Formula, Space group, System, Method, Remark, Result
Hf3Pt2PdZnIn2(010), Amm2, slab thickness = 19.3 Å, vdW-DF-cx, -, electronic DOS in a window of about ±0.2 eV centered on the Fermi energy 0.571 states/eV per atom
La3CrAl3Ge2, P-62m, -, DFT-PBEsol, -, electronic DOS in a window of about ±0.2 eV centered on the Fermi energy 0.389 states/eV per atom; spin polarization near E_F -8.77 %; polycrystalline shear modulus in the Voigt-Reuss-Hill approximation 53.63 GPa; E_VRH 130.1 GPa; second-order elastic constant C11 119.7 GPa; second-order elastic constant C12 35.75 GPa
orthorhombic cobalt diselenide(010), Pnnm, slab thickness = 8.6 Å, DFT (LDA), -, electronic DOS in a window of about ±0.2 eV centered on the Fermi energy 0.730 states/eV per atom
ZrTi2Nb6, C2/m, "(001) surface, 14.0 Å film", DFT (r2SCAN), -, electronic DOS in a window of about ±0.2 eV centered on the Fermi energy 1.507 states/eV per atom
Y5Cu4Al(101), P4/mmm, slab thickness = 10.1 Å, SG4, doubtful, electronic DOS in a window of about ±0.2 eV centered on the Fermi energy 0.935 states/eV per atom
Au6In2Sn(010), C2/m, slab thickness = 8.0 Å, DFT-PBEsol, doubtful, electronic DOS in a window of about ±0.2 eV centered on the Fermi energy 0.331 states/eV per atom
RhCu5, Cmmm, "(100) surface, 7.3 Å film", hybrid DFT (HSE06), doubtful, electronic DOS in a window of about ±0.2 eV centered on the Fermi energy 0.260 states/eV per atom
TaPd2Zn, -, "slab cut parallel to the (110) plane, about 8 Å thick, with rhodium in place of the outermost palladium", DFT-PBEsol, -, electronic DOS in a window of about ±0.2 eV centered on the Fermi energy 0.758 states/eV per atom
Sc2Zn2Sn, -, "slab cut parallel to the (100) plane, thickness: approx. 10 Å, indexing: ordered cell, substitution: Y for outermost Sc", v2-sregTM, -, electronic DOS in a window of about ±0.2 eV centered on the Fermi energy 0.677 states/eV per atom
1T-NbTe2, P-3m1, "sheet, 4 layers", DFT (r2SCAN), -, electronic DOS in a window of about ±0.2 eV centered on the Fermi energy 0.624 states/eV per atom
Ti3FeIr2(101), P4/mmm, slab thickness = 8.4 Å, DFT-PBEsol, doubtful, electronic DOS in a window of about ±0.2 eV centered on the Fermi energy 0.739 states/eV per atom
HfTi2Sb(010), Cmcm, slab thickness = 10.0 Å, hybrid DFT (HSE06), -, electronic DOS in a window of about ±0.2 eV centered on the Fermi energy 0.546 states/eV per atom
WMo2O6(100), P42/mnm, slab thickness = 9.8 Å, hybrid DFT (HSE06), -, electronic DOS in a window of about ±0.2 eV centered on the Fermi energy 0.227 states/eV per atom
platinum monoboride (PtB), P-3m1, "(11-20)-oriented surface, slab thickness = 4.6 Å", hybrid DFT (HSE06), -, electronic DOS in a window of about ±0.2 eV centered on the Fermi energy 0.243 states/eV per atom
Ir2PtNiAl4, P4mm, "(110) surface, 8.3 Å film", DFT-PBEsol, doubtful, electronic DOS in a window of about ±0.2 eV centered on the Fermi energy 0.407 states/eV per atom
AuAsTe(100), C2/m, slab thickness = 11.9 Å, hybrid DFT (HSE06), doubtful, electronic DOS in a window of about ±0.2 eV centered on the Fermi energy 0.352 states/eV per atom